We ran r2SCAN molecular dynamics on a PKA on the Si sublattice of SiGe [F-43m, cubic] (single 29.7 eV recoil along [-1 0.15 0.55] in a 144-atom cell at 0 K, 4-fold Ge coordination, launched 46° from the vector to a bonded neighbour, initial line of flight passing 1.1 Å from the Ge atom 4.5 Å ahead) and found that its PKA displacement magnitude Δr(t = 3.97 fs) is 0.56 Å, its PKA displacement magnitude Δr(t = 4.78 fs) is 0.67 Å, its PKA displacement magnitude Δr(t = 7.29 fs) is 1.01 Å, its PKA displacement magnitude Δr(t = 10.8 fs) is 1.45 Å, its PKA displacement magnitude Δr(t = 16.22 fs) is 2.11 Å and its PKA displacement magnitude Δr(t = 25.18 fs) is 3.08 Å.

We ran r2SCAN molecular dynamics on a PKA on the S sublattice of moly disulfide (MoS2) (2H stacking, CN = 3 (Mo), 150-atom cell, 0 K, cell parameters from r2SCAN+rVV10, launched in the [-0.18 -0.82 1 0.12] direction, 50° off the nearest bond, miss distance 0.8 Å from the Mo atom 3.9 Å in front, one MD trajectory, 24.8 eV PKA) and found that its PKA displacement magnitude Δr(t = 441.32 fs) is 4.90 Å and its PKA displacement magnitude Δr(t = 662.51 fs) is 3.78 Å.

We ran r2SCAN molecular dynamics on a recoiling Sb atom in Sb2Te3 (tetradymite structure, bonded to 6 Te, 140-atom cell at 0 K, at r2SCAN+rVV10's lattice, kicked about 3° off [000-1], 49° from pointing at a bonded neighbour, on a line that passes 2.3 Å from the Sb atom 4.0 Å ahead, one trajectory after a recoil of 5.76 eV) and found that its PKA displacement magnitude Δr(t = 8.04 fs) is 0.24 Å, its PKA displacement magnitude Δr(t = 11.76 fs) is 0.35 Å, its PKA displacement magnitude Δr(t = 15.55 fs) is 0.46 Å, its PKA displacement magnitude Δr(t = 23.35 fs) is 0.69 Å, its PKA displacement magnitude Δr(t = 35.91 fs) is 1.02 Å and its PKA displacement magnitude Δr(t = 50.48 fs) is 1.34 Å.

When a PKA on the P sublattice of gallium monophosphide (GaP) [F-43m, cubic] (struck atom bonded to 4 Ga, 15.7 eV transferred, single event, 144 atoms per cell, 0 K, initial momentum ~3° off [110] and 33° off the direction to a bonded atom, P lying 3.9 Å downrange at a lateral offset of 0.2 Å) is calculated with r2SCAN molecular dynamics, the PKA displacement magnitude Δr(t = 437.97 fs) is 2.62 Å and the PKA displacement magnitude Δr(t = 650.37 fs) is 2.42 Å.

When a PKA on the P sublattice of indium monophosphide (InP) [F-43m, cubic] (struck atom bonded to 4 In, 17.2 eV transferred, single event, 144 atoms per cell, 0 K, initial momentum ~3° off [110] and 33° off the direction to a bonded atom, P lying 4.2 Å downrange at a lateral offset of 0.2 Å) is calculated with r2SCAN molecular dynamics, the PKA displacement magnitude Δr(t = 434.41 fs) is 6.81 Å, the PKA displacement magnitude Δr(t = 653.37 fs) is 5.27 Å and the PKA displacement magnitude Δr(t = 976.86 fs) is 5.14 Å.

When a recoiling Si atom in Si2N2O (sinoite structure, axes c < b < a, bonded to 3 N and 1 O, 200-atom cell at 0 K, kicked about 3° off [001], 12° from pointing at a bonded neighbour, on a line that passes 0.2 Å from the Si atom 4.8 Å ahead, one trajectory after a recoil of 22.6 eV) is calculated with r2SCAN molecular dynamics, the PKA displacement magnitude Δr(t = 3.61 fs) is 0.43 Å, the PKA displacement magnitude Δr(t = 5.45 fs) is 0.60 Å, the PKA displacement magnitude Δr(t = 7.49 fs) is 0.73 Å, the PKA displacement magnitude Δr(t = 11.2 fs) is 0.85 Å, the PKA displacement magnitude Δr(t = 16.95 fs) is 0.94 Å and the PKA displacement magnitude Δr(t = 25.17 fs) is 0.97 Å.